the reactant complex of the gas-phase abstraction CoH(PF3)4 + Cl → Co(PF3)4 + HCl, doublet
functional: PW6B95-D3(BJ)//ωB97X-D3(BJ)
remark: not checked against measurements
relative enthalpy ΔH at 298 K (isolated reactants taken as zero): -171.4 kJ/mol

Nb [Im-3m], Fe on Nb's site
functional: r²SCAN
remark: the same calculation in PBEsol missed its lab check
triply degenerate eigenvalue of the elastic dipole tensor (> 0 for dilatation of the crystal): -7.4 eV

WH3F3 + H2 → WH4F2 + HF (gas-phase protonolysis)
functional: CCSD(T)//ωB97X-D3(BJ)
remark: the same calculation in ωB97M-V missed its lab check on activation energies; its basis overbinds saddles with such heavy atoms, so the barrier is probably too low
H(TS) − H(separated reactants) at 298 K on the singlet (S = 0) surface: 114.3 kJ/mol

rutile GeO2 [P42/mnm], Mn on Ge's site, charge 0, spin 3/2, about D2h symmetry, nucleus: Mn with 6 O at 1.88 to 1.91 Å, part of the defect and with the most spin
functional: DD-PBE0 on HSE06 geometries
remark: not checked against measurements
⁵⁵Mn quadrupole coupling constant CQ: -13.8 MHz

gas-phase reaction Sc(OMe)3 → ScH(OMe)2 + HCHO
functional: transition-state theory on CCSD(T)//PBE0-D3(BJ)
remark: not checked against measurements; the saddle lies below the separated products
log10 of the high-pressure-limit rate constant in s⁻¹ at 200 °C: -11.4
log10 of the high-pressure-limit rate constant in s⁻¹ at 300 °C: -6.2
log10 of the high-pressure-limit rate constant in s⁻¹ at 400 °C: -2.5

HfO2(-111) (monoclinic, clean surface), C atom (bonded to 3 C and Pt) of intact adsorbed Pt(MeCp)Me3, at a coverage of 0.76/nm²
functional: r2SCAN ΔSCF on r2SCAN+rVV10 geometries
remark: its lab check passed, but had no case like this
C 1s core-level binding energy (CLBE, from the surface's pre-adsorption vacuum level, aligned to one measured peak): 290.50 eV

amorphous indium-gallium oxide (3:1 In:Ga), In atom (bonded to 6 O; 3.59 Å from the defect) at an O vacancy holding one H (charge -1; as H on metal; the missing O was bonded to 3 In and 1 Ga; nearest metals In at 2.1 Å, In at 2.2 Å, Ga at 2.5 Å, In at 2.7 Å and In at 3.6 Å)
functional: HSE06 on r2SCAN geometries
remark: such values missed their lab check, which had only other elements; a learned potential made the glass; it may ionize in a larger cell; metals trap two of the electrons, and in HSE06 such forms are almost never as stable as charge +1
C_Q(¹¹⁵In): 196 MHz

wurtzite-structure ZnO with 12.5% cation-site occupancy by scandium and 6.25% charge-compensating metal-site vacancies, zero pressure, one Zn39Sc6O48 SQS, single-domain state
functional: r2SCAN+rVV10
clamped-ion term e33^(0): -0.53 C m⁻²
internal-strain contribution to the piezoelectric constant e33: 2.21 C m⁻²
clamped-ion elastic constant C33: 283 GPa

α-cristobalite SiO2(101) with a single-silanol density of 4.9 nm⁻², gain peak (mostly the umbrella of CH3 bonded to In) in the infrared difference spectrum (after less before, reacting groups only, field normal to the surface, 20 cm-1 line width) of the step O-SiMe3* + InMe3 → O-InMe2* + SiMe4 (earlier: SiMe3(NMe2) binds at O-H and loses NMe2 as HNMe2), cell area 1.6 nm²
functional: r2SCAN+rVV10
remark: not checked against measurements; the product may have lower forms
IR intensity increase ΔI per cell, as one line of the same peak height: 1.1 km/mol

zinc-blende GaAs [F-43m], Ga on As's site next to interstitial H, net spin 1 μB at charge 0 and 0 μB at charge -1
functional: HSE06
remark: from an extrapolated curve; such barriers missed their lab check, and real ones can be far lower
Eb,p (classical, CC diagram, q = -1 before capture): 0.15 eV

tetragonal W2N [I4_1/amd, tetragonal], unsupported (001) film with a thickness of 1.18 nm, made, thickness 18 atomic layers, W-terminated on both sides and cleaved 0.14 Å above the next N plane, T = 300 K, transport along the more conducting of the in-plane <100> axes
functional: RPBE on rescaled r2SCAN geometries
remark: not checked against measurements
ballistic conductance per unit width: 12.1 G₀/nm
ballistic Landauer conductance per cross-sectional area G/A: 0.786 ×10¹⁵ S/m²
conductance per unit cross section relative to bulk in the ballistic limit: 0.890
(σ/τ)/(σ/τ)_bulk at equal constant τ: 0.732

aqueous-phase reaction of HF2⁻ with SiH(SiH3)2-SiH3 (Si cluster model) that breaks the Si-Si bond, no additional explicit waters, 1 M etchant, associative alternative to the lowest path found
functional: PBE0-D3(BJ)/SMD//B3LYP-D4
remark: this method missed its lab check; with so few waters the barrier may be far off
ΔG‡(25 °C, largest rise from reactants or any earlier minimum): 97.8 kJ/mol

Ru/o-HfO2/Ru stack in short circuit ((111)-oriented Pca2_1 film, (0001)-oriented metal), 6 cation planes thick, hcp Ru strained to fit the film, abrupt single-domain model, polarization counted from cubic fluorite, with 1/2 O added for each outermost cation at its top interface, polarized toward the top interface
functional: PBEsol with a finer k-mesh on r2SCAN+rVV10 geometries
remark: not checked against measurements; includes any change in the interface's reconstruction
excess-oxygen formation energy at the initially stoichiometric interface (uncorrected, chemical potential set by O2 at 0 K): -3.09 eV per O added

BAs (F-43m) with Si on 1.56% of the B sites (5.7×10²⁰ cm⁻³), periodic array of neutral dopants, at the undoped r2SCAN lattice, no spin-orbit coupling
functional: r²SCAN
remark: the same calculation in HSE06 missed its lab check
Fermi energy measured from the top of the valence band: 1.513 eV
electron Drude effective mass: 0.334 m0
unscreened plasma frequency: 1.53 eV

dissociation of adsorbed CCHCHCHO into adsorbed CCHCHCO and H on Pt(111)
functional: optB88-vdW//rev-vdW-DF2
remark: the same calculation in rev-vdW-DF2 missed its lab check
forward barrier Ea,fwd, referenced to the adsorbed reactant: 0.51 eV

monoclinic InGaZnO4 [P2/m, monoclinic], pair made of a fluorine interstitial defect and a tungsten atom occupying an indium lattice site (F_i–W_In), Ga and Zn ordered in rows, charge +1, spin 1/2, on the In site with 6 O at a mean 2.19 Å, about Cs symmetry, nucleus: In with 6 O at 2.12 to 2.32 Å, 3.32 Å from the atom with the most spin, mean of 2 alike
functional: HSE06
remark: sensitive to the k-mesh
local spin population from Voronoi analysis: 0.001 electrons
integrated s spin density inside the atomic PAW sphere: 0.001 electrons

carbon dangling bond back-bonded to three silicon atoms near the interface of SiO2 on the polar basal faces of 4H-SiC (model #4), 0.9 Å inside 4H-SiC from interface 2, SiO2/4H-SiC on the (000-1) C face
functional: TASK
remark: one site in one model; one charge is only metastable; the same calculation in HSE06 failed its lab check
trap energy ET − EV for the +1/0 transition, with EV of 4H-SiC: -0.36 eV

gas-phase ligand exchange MoHCp(CO)3 + SiH2Cl2 → MoCpCl(CO)3 + SiH3Cl
functional: ωB97X-D3(BJ)
S(TS) − S(separated reactants) at 298 K and 1 bar on the singlet spin surface: -178.1 J/(mol K)
ZPE correction to the singlet barrier height measured from the isolated reactants: 4.7 kJ/mol

amorphous In-Ga-Zn-O (In:Ga:Zn = 3:1:1), O atom (bonded to 1 In, 1 Ga and 2 Zn; 2.71 Å from the defect) at interstitial H (charge +1; as a hydroxyl; nearest metals Zn at 2.2 Å, In at 2.4 Å, In at 2.6 Å, Ga at 2.6 Å and In at 2.9 Å)
functional: LAK on r2SCAN geometries
remark: such values missed their lab check; a learned potential made the glass
¹⁷O NMR quadrupolar coupling parameter C_Q: 2.02 MHz

reaction Nb(CH3)3Cl2* → Nb(CH3)3Cl* + Cl* on Si-terminated NbSi2(10-12) precovered with 3.3 N(CH3)2 per nm², surface cell area 1.53 nm²
functional: harmonic transition-state theory on r2SCAN+rVV10//rev-vdW-DF2
remark: the same calculation in rev-vdW-DF2 missed its lab check on clean surfaces' barriers; the surface itself rearranges; the search may have missed a lower arrangement of the layer; may be too fast, as any rise to the separated fragments isn't counted
log10 of the reactive sticking coefficient at 300 °C, neglecting site blocking by the layer: -2.0

H2 adsorbed on Al-terminated RuAl(100) precovered with 22.3 O per nm², 1.07 nm² cell
functional: RPBE//rev-vdW-DF2
remark: the same calculation in rev-vdW-DF2 missed its lab check on clean surfaces; the surface itself rearranges; may include a further rebuilding of the surface
surface binding energy of the adsorbate, Eb (negative if bound): 0.02 eV
change in adsorbate binding energy from the clean surface (positive = weakened, negative = strengthened): 0.01 eV

trigonal Ni2Al3 [P-3m1, trigonal], unsupported (11-20) film with a thickness of 1.4 nm, made, number of atomic layers: 7, T: 300 K, transport axis: [1-100]
functional: PBEsol on rescaled r2SCAN geometries
remark: not checked against measurements
ballistic conductance per unit width: 11.0 G₀/nm
ballistic Landauer conductance per cross-sectional area G/A: 0.607 ×10¹⁵ S/m²
conductance per unit cross section relative to bulk in the ballistic limit: 1.00
(σ/τ)/(σ/τ)_bulk at equal constant τ: 0.687

Si(100)-(2×1), with one F on each dimer atom, etch step (*Si)2(*SiF)GeF + F(g) → (*Si)(*SiF)GeF2 + *Si• (F• breaking the Ge-Si back bond, from the Ge side; Ge in place of the reacting Si atom), 1.18 nm² cell
functional: HSE06-D3(BJ)//r2SCAN+rVV10 with a ωB97M-V cluster correction
remark: not checked against measurements; its electronic state is in doubt
ΔE_rxn (separated reactants → product): -2.70 eV

HfZrO4 [Pc, monoclinic], pair made of a hydrogen interstitial defect and an yttrium atom occupying a zirconium lattice site (H_i–Y_Zr), net magnetization 1 μB (q = -1), 0 μB (q = -2), metastable geometry for q = -1
functional: HSE06
remark: one charge is never the lowest (negative U)
mass-weighted atomic displacement between the relaxed -1 and -2 charge states: 5.10 amu^½ Å
maximum atomic displacement between charge states -1 and -2: 0.57 Å

amorphous indium-zinc oxide (1:2 In:Zn), Zn atom (bonded to 4 O; 2.61 Å from the defect) at interstitial H (charge +1; as a hydroxyl; nearest metals Zn at 2.4 Å, Zn at 2.5 Å, Zn at 2.6 Å, In at 2.7 Å and Zn at 3.0 Å)
functional: HSE06 on r2SCAN geometries
remark: such values missed their lab check; a learned potential made the glass
C_Q (e²qQ/h) of ⁶⁷Zn: 23.6 MHz

amorphous indium-zinc oxide (1:5 In:Zn), In atom (bonded to 5 O; 2.76 Å from the defect) at an O vacancy holding two H (charge +2; as one H on metal and a hydroxyl; the missing O was bonded to 4 Zn; nearest metals Zn at 1.9 Å, Zn at 2.0 Å, Zn at 2.2 Å, Zn at 2.4 Å and Zn at 2.7 Å)
functional: HSE06 on r2SCAN geometries
remark: such values missed their lab check, which had only other elements; a learned potential made the glass
C_Q(¹¹⁵In): 201 MHz

sapphire (Al2O3), nitrogen atom occupying an oxygen lattice site (NO), N↑ − N↓ equivalent to 1 μB at q = +2 and 0 μB at q = +1
functional: HSE06
remark: the spin is unsure; such values missed their lab check
emission FWHM at 0 K for electron capture in charge state +2: 0.86 eV

the aqueous cleavage of the Si-Si bond of SiH2(SiH3)-SiH3 (a cluster model of silicon) by F⁻, 2 further explicit waters, etchant at 1 mol/L, associative path
functional: LC-ωPBE-D3(BJ)/SMD//B3LYP-D4
remark: this method missed its lab check
ΔG(separated reactants → reactant complex) at 25 °C: 32.4 kJ/mol
Gibbs free energy change at 25 °C from the separated reactants to transition state 1 (Si-F bond-forming step): 56.2 kJ/mol
Gibbs energy change from the separated reactants to the first intermediate (adduct) at 25 °C: 49.5 kJ/mol
Gibbs free energy change at 25 °C from the separated reactants to the second intermediate, with the bond broken and a new group bonded to the central atom: 102.9 kJ/mol
relative Gibbs energy of TS3 at 25 °C (Si-O bond formation and H transfer, separated reactants = 0): 101.0 kJ/mol
Gibbs free energy of the product complex relative to the separated reactants at 25 °C: -25.2 kJ/mol

reaction HCOOH* → HCO* + OH* on Ir(111) precovered with 1.9 hfac per nm², 1.61 nm² cell, hfac: hexafluoroacetylacetonate
functional: rev-vdW-DF2
remark: this method missed its lab check on clean surfaces' barriers; the layer rearranges into a higher form than its reference, and a lower one may exist
Ea,rev (from separately adsorbed products): 0.36 eV

tetragonal SnO2 [P4_2/mnm, tetragonal], rutile-type, [001] shear of (110) planes, otherwise stress-free
functional: r²SCAN
minimum Sn–O distance at maximum stress among atoms that are neighbors in the unstrained crystal: 1.95 Å
max. Sn-O interatomic distance at max. stress (zero-strain neighbor list): 2.25 Å

Hf(CH3NCH2)* → Hf* + CH3NCH2* step on a HfSi(210) surface (b < c < a) terminated by Si
functional: r2SCAN+rVV10//rev-vdW-DF2
remark: this method puts whole depositions too far uphill
energy of reaction with all species adsorbed separately: 1.30 eV

Mg_Al near the a-Al2O3/a-InGaZnO4 interface, 0.5 Å into the amorphous Al2O3 from interface 2, at a site bonded to 4 O, Fermi level at the VBM of amorphous InGaZnO4, against hcp Mg and fcc Al
functional: r²SCAN
remark: one site in one model; not converged with the cell's size; not checked against measurements
formation energy, charge state 0: 3.39 eV